{"formula": "Ba₂Al₂GeSi", "sg": "P6̄m2, hexagonal", "xc": "PBEsol", "ω_ln [meV]": 7.0, "London magnetic penetration depth of the defect-free crystal [nm]": 87, "ξ_0 (clean limit) [nm]": 36, "superconducting gap variation over the Fermi surface [%]": 32, "λ⟨ω²⟩ [meV²]": 163}
{"formula": "SrCdSn2O6", "sg": "C2/m", "xc": "HSE06", "cell volume per atom [Å³/atom]": 15.9}
{"formula": "NaTi2CO2", "sg": "P-3m1", "xc": "phonons alone in PBEsol, at 300 K", "electron λ_mfp(300 K) [nm]": 7.1}
{"formula": "CdSnSiO₅", "sg": "C2/c, monoclinic", "xc": "DD-RSH-CAM with spin-orbit coupling", "theoretical difference between the lowest direct and fundamental band gaps (E_dir − E_g) in DD-RSH-CAM [eV]": 0.08}
{"formula": "Ta₂SiCS₄", "sg": "P3̄m1, trigonal", "xc": "r2SCAN+rVV10", "energy width ΔE of the transparent range above the lowest plasmon resonance [eV]": 0.00, "width of the hyperbolic energy window [eV]": 0.92, "CIELAB chroma": 9, "perceptual lightness L*": 58, "a*": -5, "yellowness (b*)": -8}
{"formula": "BaPt2P2", "sg": "I4/mmm", "case": "wavelength: 633, thickness: 10", "xc": "PBEsol", "CIELAB chroma": 3, "flat-surface solar absorptance [%]": 47, "visible light transmittance of a film 10 nm thick [%]": 51, "width of the hyperbolic energy window [eV]": 0.00, "reflectance difference between polarizations at 633 nm [points]": 12}
{"formula": "Ir₂S₃ (iridium(III) sulfide)", "sg": "Pbcn, orthorhombic", "xc": "HSE06", "theoretical E_g [eV]": 1.78}
{"formula": "KCu2S2", "sg": "Pnma", "xc": "r2SCAN+rVV10", "heat of formation [eV atom⁻¹]": -0.67}
{"formula": "Ag₂VO₂(AsO₄)", "sg": "P1̄, triclinic", "xc": "r2SCAN+rVV10", "Brillouin figure (n⁷p²/ρv)_max [10⁻⁹ m² s/kg]": 678, "dn_avg/dP [10⁻³ per GPa]": 9.65, "highest AO figure of merit for longitudinal acoustic waves [10⁻¹⁵ s³/kg]": 21}
{"formula": "Ga₂PSe", "sg": "P3̄m1, trigonal", "xc": "r2SCAN", "electron band mass [m_0]": 0.13}
{"formula": "KInO₂", "sg": "P6₃/mmc, hexagonal", "xc": "r2SCAN", "heat of formation [eV atom⁻¹]": -1.81}
{"formula": "Hg2SnCl6", "sg": "R-3", "xc": "HSE06", "theoretical smallest direct gap [eV]": 3.69}